DFT results

We ran HSE06 on VAu2 (Cmcm) and found that its calculated Eg is 0.00 eV.
When intermetallic HfVTa4Nb4 (No. 2) is calculated with HISS, the calculated Eg is 0.00 eV.
We ran GW (G0W0@r2SCAN) on InAl3P2Sb2 (No. 8) ((001) biaxial strain, ε = -1%) and found that its calculated Eg is 1.56 eV.
We ran HSE06 on Hf3TaCN3 (No. 25) and found that its calculated Eg is 0.00 eV.
We ran r²SCAN on intermetallic ScNi4Au (No. 216) and found that its calculated Eg is 0.00 eV.
When MgBi2Te4 (R-3m) (+1.2% shear strain between [0001] and [1-100]) is calculated with HSE06+D3(BJ), the calculated Eg is 0.92 eV.
When TiMo2Sb (titanium molybdenum antimonide) (No. 40) is calculated with r²SCAN, the calculated Eg is 0.00 eV.
When silicon carbide (SiC) (No. 187) (-3% strain applied along the [0001] axis) is calculated with HSE06, the calculated Eg is 2.46 eV. Experiment gives unstrained SiC (phase not stated) a band gap of 2.3 eV (298 K, one of two polymorphs).
We ran DD-RSH-CAM on LaYNb2O8 (lanthanum yttrium niobium oxide) (No. 82) and found that its calculated Eg is 7.03 eV.
We ran PBEsol on Bi2ZrO5 (bismuth zirconium oxide) (No. 36) (fixed Bi2TiO5 cell) and found that its calculated Eg is 2.32 eV.
We ran HSEsol on Y3AgAl3Si2 (yttrium silver aluminum silicide) (No. 189) and found that its calculated Eg is 0.00 eV.
When CuInGa4Se8 (copper indium gallium selenide) (No. 111) is calculated with Hartree-Fock, the calculated Eg is 7.68 eV.